Simulation summary

We ran r2SCAN on Ru₁₃Ti₈Ge₇ [Cm, No. 8] and found that its enthalpy of formation is -0.7 eV atom⁻¹.

We ran r2SCAN on Co2Si5 [P-3m1] and found that its mean atomic volume is 13 Å³ per atom.

We ran r2SCAN on Ga2AlSe3 [P-3c1] and found that its mean atomic volume is 26 Å³ per atom.

When Mo₂Cu₂SrO₈ [P1̄, No. 2] (nonmagnetic calculation) is calculated with r²SCAN+U, the enthalpy of formation is -1.9 eV atom⁻¹.

When HgNa₂SiO₄ [Pc, No. 7] is calculated with HSEsol, the mean atomic volume is 14 Å³ per atom.

We ran r²SCAN+rVV10 on the (01-11) surface of GeTe2 [P-3m1] and found that its WF is 5.3 eV.

When La3CBi [Pm-3m] is calculated with r²SCAN+rVV10, the enthalpy of formation is -0.7 eV atom⁻¹.

We ran r2SCAN on beta-MoB₂ [R3̄m, No. 166] and found that its crystal density is 7.13 g/cc, its energy relative to the most stable decomposition products is -50 meV per atom, its crystal binding energy relative to isolated atoms is 6.43 eV atom⁻¹ and its density of states at the Fermi level is 0.31 per eV per atom. When it is measured, the density is 7.12 g/cm³ (rhomb). When MoB2 (hexagonal, P6/mmm) is measured, the cohesive energy is 6.55 eV per atom (atomization energy from thermochemical data at 298 K).

We ran r2SCAN on Y₂Ca₃GeS₄ [Cm, No. 8] and found that its magnetization M is 0.0 μ_B/atom.

We ran r2SCAN on K2Zr2SnO7 [Pnma] and found that its crystal density is 4.69 g/cc, its energy relative to the most stable decomposition products is 11 meV per atom and its crystal binding energy relative to isolated atoms is 5.81 eV atom⁻¹.

We ran r2SCAN on the (11-1) surface of Ta35MoN18 [Cm] and found that its γ_surf is 3.0 J m-2.

When TaCsP₂ [C2/c, No. 15] is calculated with r2SCAN, the enthalpy of formation is -0.5 eV atom⁻¹.

We ran r2SCAN on a (101)-oriented surface of Ti₂LaNaO₆ [Cmcm, No. 63] and found that its ionisation energy is 6.7 eV.

When skutterudite FeAs₃ is calculated with r2SCAN, the mean atomic volume is 18 Å³ per atom.

When pyrochlore Tm₂Ge₂O₇ is calculated with HSE06 (remark: 4f levels left out), the calculated band-gap energy is 5.4 eV.

When La6GeTe5 [P-3m1] is calculated with rev-vdW-DF2, the crystal density is 6.46 g/cc, the energy relative to the most stable decomposition products is 27 meV per atom and the density of states at the Fermi level is 0.58 per eV per atom.

When Pt₈Hf₆C₃ [P3̄, No. 147] (nonmagnetic calculation) is calculated with r2SCAN, the enthalpy of formation is -0.8 eV atom⁻¹.

When PtRb₂Se₂ [Immm, No. 71] is calculated with r²SCAN+rVV10, the magnetization M is 0.0 μ_B/atom.

We ran r²SCAN+rVV10 on AlBH4 [F-43m] and found that its mean atomic volume is 11 Å³ per atom.

We ran HSE06 on Ti₃Cu₂La₂O₁₀ [Cmce, No. 64] and found that its enthalpy of formation is -2.9 eV atom⁻¹.

When a (011̄5)-oriented surface of CuPt-ordered Ga₀.₅Al₀.₅As is calculated with r2SCAN (remark: may be polar), the γ_surf is 1.1 J m-2.

We ran r2SCAN on ordered BaMg₀.₅Zn₀.₅AsF [P4̄m2, No. 115] and found that its bulk elastic modulus is 52 GPa.

We ran HSE06 on Li₇O₂Cl₃ [I4/mmm, No. 139] and found that its calculated band-gap energy is 6.7 eV.

We ran r²SCAN+U ΔSCF, scaled to measurement on Al₄GaSc₄La₆BO₂₄ [I4̄c2, No. 120] and found that its estimated position of the lowest-energy 4f–5d absorption of trivalent cerium is 2.00 eV.

We ran HSE06 on BeCdTe₂ [Pna2₁, No. 33] and found that its calculated band-gap energy is 2.7 eV.

We ran r2SCAN on TlLiNaRbF₆ [P2₁, No. 4] and found that its mean atomic volume is 14 Å³ per atom.

When MoW₂Ta₃LaS₁₂ [P2₁/m, No. 11] (gap: HSE06, wavelength: 343, thickness: 500) is calculated with an independent-particle absorption spectrum with spin-orbit coupling (r²SCAN, with HSE06's shift), the calculated SOC-included offset of the absorption edge above Eg is 0.26 eV, the refractive index at 343 nm including spin-orbit coupling is 3.03 and the birefringence Δn at 343 nm including spin-orbit coupling is 0.137.

We ran r²SCAN+rVV10 on the (0001) surface of Na2Sc6Hf3N6 [P63/mmc] and found that its WF is 3.3 eV.

When a (001)-oriented surface of Hf₅Ba₃O₁₃ [I4̄m2, No. 119] is calculated with r2SCAN, the γ_surf is 1.2 J m-2.

When ordered Li₂Hg₀.₅Cd₀.₅SnS₄ [P1, No. 1] is calculated with r²SCAN+rVV10, the mean atomic volume is 23 Å³ per atom.

When Y2BiN [P4/nmm] is calculated with r2SCAN, the crystal density is 7.11 g/cc, the energy relative to the most stable decomposition products is 38 meV per atom, the crystal binding energy relative to isolated atoms is 5.33 eV atom⁻¹ and the density of states at the Fermi level is 0.06 per eV per atom.

When Bi₂O₃ [R3̄, No. 148] is calculated with r2SCAN, the crystal density is 8.33 g/cc, the energy relative to the most stable decomposition products is 45 meV per atom and the crystal binding energy relative to isolated atoms is 3.86 eV atom⁻¹. In experiments on Bi2O3 (P21/c), the cohesive energy is 1735.6 kJ/mol (298 K, standard enthalpy of atomisation). In experiments on Bi2O3 (bismite, P21/c), the density is 9 g/cm³.